Compound & Space group & Case & Functional & Remark & Result \\
\hline
CaSe6Sr5 & P-62m, hexagonal & - & PBEsol & - & mean atomic volume 29 Å^3/atom \\
cubic BaMoO3 & - & Te dopant on a Mo site, x_Te = 25% & OFR2 & doubtful: the cell's symmetry or starting geometry may have kept it from a lower structure & DOS within ~0.4 eV of EF 0.357 states/eV per atom \\
AsFSrZn & P4/nmm, tetragonal & (100) facet, 6.1 Å thick film & PBEsol & - & surface energy 0.8 J/m² \\
theta-CuGa2 & - & (001) facet, 5.8 Å thick film & HSE06 & - & calculated bandgap energy 0.0 eV \\